Simulation summary

underdense amorphous InGaZnO4 of density 5.53 g/cm³, O atom (bonded to 2 In, 1 Ga and 1 Zn; 2.99 Å from the defect) at an O vacancy holding one H (charge -1; as H on metal; the missing O was bonded to 1 In, 1 Ga and 1 Zn; nearest metals Ga at 1.8 Å, Zn at 1.9 Å, In at 2.6 Å, Ga at 2.8 Å and Ga at 3.4 Å) | HSE06 on r2SCAN geometries (remark: such values missed their lab check; a learned potential made the glass; metals trap two of the electrons, and in HSE06 such forms are almost never as stable as charge +1) | quadrupole coupling C_Q of ¹⁷O: -2.14 MHz
amorphous InGaZnO_x (In/Ga/Zn molar ratio 2/1/1), O atom (bonded to 2 In and 1 Ga; 3.98 Å from the defect) at interstitial H (charge -1; as a hydroxyl; nearest metals Ga at 2.4 Å, Zn at 2.5 Å, In at 2.6 Å, Zn at 2.7 Å and Ga at 3.1 Å) | HSE06 on r2SCAN geometries (remark: such values missed their lab check; a learned potential made the glass; metals trap two of the electrons, and in HSE06 such forms are almost never as stable as charge +1; includes a lasting rearrangement of the glass) | quadrupole coupling C_Q of ¹⁷O: 4.83 MHz
amorphous In-Ga mixed oxide with a molar In-to-Ga ratio of 3:1, O atom (bonded to 1 In and 2 Ga; 3.50 Å from the defect) at interstitial H (charge -1; as a hydroxyl; nearest metals In at 2.4 Å, In at 2.5 Å, In at 2.6 Å, Ga at 2.9 Å and In at 2.9 Å) | HSE06 on r2SCAN geometries (remark: such values missed their lab check; a learned potential made the glass; it may ionize in a larger cell; metals trap two of the electrons, and in HSE06 such forms are almost never as stable as charge +1) | quadrupole coupling C_Q of ¹⁷O: 5.36 MHz
amorphous InGaZnO_x (In/Ga/Zn molar ratio 1/4/1), O atom (bonded to 1 In and 2 Ga; 3.02 Å from the defect) at an O vacancy holding two H (charge 0; as two H on metals; the missing O was bonded to 1 In and 2 Ga; nearest metals Ga at 2.1 Å, Ga at 2.4 Å, In at 2.5 Å, Ga at 2.9 Å and Ga at 3.3 Å) | LAK on r2SCAN geometries (remark: such values missed their lab check; a learned potential made the glass) | quadrupole coupling C_Q of ¹⁷O: 5.37 MHz
amorphous InGaZnO_x (In/Ga/Zn molar ratio 4/2/3), O atom (bonded to 2 In and 2 Zn at 1.98 to 2.22 Å), non-defective cell, melt-quench realization 2 | LAK on r2SCAN geometries (remark: such values missed their lab check; a learned potential made the glass) | quadrupole coupling C_Q of ¹⁷O: 1.33 MHz
amorphous InGaZnO_x (In/Ga/Zn molar ratio 2/3/1), O atom (bonded to 1 In and 2 Ga at 1.85 to 2.17 Å), non-defective cell, melt-quench realization 2 | r2SCAN with semicore states (remark: such values missed their lab check; a learned potential made the glass) | quadrupole coupling C_Q of ¹⁷O: 5.37 MHz
amorphous InGaZnO_x (In/Ga/Zn molar ratio 3/1/1), O atom (bonded to 3 In and 1 Zn; 3.03 Å from the defect) at an O vacancy holding one H (charge +1; as H on metal; the missing O was bonded to 2 In and 2 Zn; nearest metals Zn at 2.0 Å, In at 2.1 Å, In at 2.4 Å, Zn at 2.6 Å and Zn at 3.1 Å) | HSE06 on r2SCAN geometries (remark: such values missed their lab check; a learned potential made the glass) | quadrupole coupling C_Q of ¹⁷O: 3.36 MHz
amorphous InGaZnO_x (In/Ga/Zn molar ratio 1/2/1), O atom (bonded to 1 In and 2 Ga; 2.60 Å from the defect) at an O vacancy holding one H (charge -1; as H on metal; the missing O was bonded to 1 In and 2 Ga; nearest metals In at 1.6 Å, Ga at 1.7 Å, Ga at 2.0 Å, Zn at 3.4 Å and In at 3.8 Å) | LAK on r2SCAN geometries (remark: such values missed their lab check; a learned potential made the glass; metals trap two of the electrons, and in HSE06 such forms are almost never as stable as charge +1) | quadrupole coupling C_Q of ¹⁷O: 4.33 MHz
amorphous InGaZnO_x (In/Ga/Zn molar ratio 3/1/2), O atom (bonded to 1 In, 1 Ga and 1 Zn; 2.98 Å from the defect) at an O vacancy (charge 0; the missing O was bonded to 1 In, 1 Ga and 2 Zn; nearest metals Ga at 1.8 Å, Zn at 1.9 Å, Zn at 2.4 Å, In at 2.5 Å and In at 3.4 Å) | DFT (r2SCAN) (remark: such values missed their lab check; a learned potential made the glass) | quadrupole coupling C_Q of ¹⁷O: 4.61 MHz | field-gradient asymmetry η: 0.77
amorphous In-Ga mixed oxide with a molar In-to-Ga ratio of 1:1, O atom (bonded to 1 In and 2 Ga; 3.79 Å from the defect) at an O vacancy holding one H (charge -1; as H on metal; the missing O was bonded to 1 In and 2 Ga; nearest metals Ga at 1.9 Å, Ga at 2.0 Å, In at 2.2 Å, In at 3.1 Å and Ga at 3.2 Å) | HSE06 on r2SCAN geometries (remark: such values missed their lab check; a learned potential made the glass; it may ionize in a larger cell; metals trap two of the electrons, and in HSE06 such forms are almost never as stable as charge +1) | quadrupole coupling C_Q of ¹⁷O: 4.91 MHz
amorphous InGaZnO_x (In/Ga/Zn molar ratio 5/1/3), O atom (bonded to 3 In and 1 Zn; 3.37 Å from the defect) at interstitial H (charge -1; as a hydroxyl; nearest metals Zn at 2.7 Å, In at 2.8 Å, In at 2.8 Å, In at 2.8 Å and Zn at 2.9 Å) | HSE06 on r2SCAN geometries (remark: such values missed their lab check; a learned potential made the glass; it may ionize in a larger cell; metals trap two of the electrons, and in HSE06 such forms are almost never as stable as charge +1; includes a lasting rearrangement of the glass) | quadrupole coupling C_Q of ¹⁷O: 2.93 MHz
In2O3 in the amorphous state, O atom (bonded to 4 In at 2.11 to 2.28 Å), non-defective cell, melt-quench realization 2 | HSE06 on r2SCAN geometries (remark: such values missed their lab check; a learned potential made the glass) | quadrupole coupling C_Q of ¹⁷O: 1.96 MHz